We ran r²SCAN on neutral Hᵢ in Ga₉AgY₂ in P4/mmm (24-site supercell) and found that its density of electronic states g(E) within roughly 0.4 eV on either side of the Fermi level is 0.314 states/eV per atom. We ran r2SCAN+SOC on neutral V_In in SnInAg₅ in P4/mmm (28-site supercell) (remark: doubtful) and found that its density of electronic states g(E) within roughly 0.4 eV on either side of the Fermi level is 0.357 states/eV per atom. When FeMoCo16 in C2/m is calculated with HISS, the magnetic moment is 1.88 μB/atom. As measured, undoped Cu2SrGeS4 (trigonal) has a band gap of 2.8 eV. We ran HSE on neutral V_S (site 1 of 2) in Cu₂SrGeS₄ in P3₂21 (24-site supercell) and found that its theoretical largest energy gap near the Fermi level is 2.011 eV and its theoretical energy gap between occupied and unoccupied states is 2.011 eV. We ran r²SCAN on Cu substituting for Pt (next to 2 Ga, 8 Pt and 2 Y) in YPt6Ga in P4/mmm (1 in 24) and found that its substitutional energy is 0.28 eV. When Zr_Y (14-fold site) in In₂PdY₆ in P6̄2m (sublattice concentration 1/18) is calculated with HSE, the density of electronic states g(E) within roughly 0.4 eV on either side of the Fermi level is 1.003 states/eV per atom. When neutral Mg_In in In₄Pd₄Mg₅ in P1̄ (26-site supercell) is calculated with r2SCAN+SOC (remark: doubtful), the density of electronic states g(E) within roughly 0.4 eV on either side of the Fermi level is 0.255 states/eV per atom. When a (001) film of Mg5TiIr6 (about 13 Å thick ({110} on the underlying cubic axes), with Cd for the outermost Mg) is calculated with GGA-PBEsol, the work function is 4.33 eV. When YN (Fm-3m) is measured, the band gap is 1.5 eV. When rock salt yttrium(III) nitride is calculated with HISS, the theoretical largest energy gap near the Fermi level is 1.632 eV and the theoretical energy gap between occupied and unoccupied states is 1.632 eV. We ran DFT-LDA on neutral V_In in ordered In₀.₂₅Ga₀.₇₅Se in Pmm2 (32-atom cell, chemical potentials of the pure elements) (remark: doubtful: it includes the strain energy of another functional's geometry) and found that its defect formation enthalpy ΔH_f is 2.32 eV. When Pt5ZnAl2 in Cmmm is calculated with PET-OMAD-S (machine-learned potential), the atomic volume is 14.3 Å3/atom. We ran r2SCAN+D3(BJ)-ATM on a two-dimensional structure of GeRhTe₃ and found that its conduction band minimum below the vacuum level is 4.31 eV. We ran GGA-PBEsol on Ca2Pt2Sn in Immm and found that its bulk modulus K is 88 GPa. We ran r2SCAN+D3(BJ)-ATM on In_Cd (site 7 of 7) in Cd₇Se₅Te₂ in R3m (sublattice concentration 1/21) and found that its substitutional energy is 0.86 eV. We ran HSE06+D3(BJ) on GaInTe₃ in Cmc2₁ and found that its strong-absorption onset (α = 10 μm⁻¹) is 1.968 eV, its R(589 nm) is 36.18 %, its real part of the complex refractive index at 589 nm is 3.903, its absorption index k at 589 nm is 0.651 and its real part of the complex refractive index at 193 nm is 1.428. We ran HISS on a neutral B interstitial in MnPd14Ag in P4/mmm (32-atom cell) (remark: doubtful) and found that its net spin magnetic moment per cell is 15.87 Bohr magnetons.